Calculated properties

C/Co(0001) adlayer system with atomic C, surface cell area 0.85 nm² by rev-vdW-DF2 (remark: the surface itself rearranges; lies above a mixture of thinner and denser layers in rev-vdW-DF2) -> work function (7.1 per nm²) 5.35 eV, mean Bader charge per adsorbate (7.1 per nm²) -0.80 e, work function (9.4 per nm²) 5.47 eV, mean Bader charge per adsorbate (9.4 per nm²) -0.85 e